First-principles data

formula  space group  method  remark  result
S2Sb  C2/m  HSE06+D3  -  mean distance from the Sb site to its 3 nearest neighbours 2.627 Å
F6MoSb  P3  PBEsol  not the ground state  energy of formation -2.21 eV/atom
MgCdCl2  C2/m  HISS  doubtful  mean electron mass 0.15 m_e
AuPd3Ta4  Pm  PBEsol  -  density of states within about 0.2 eV of the Fermi level 0.706 states/eV per atom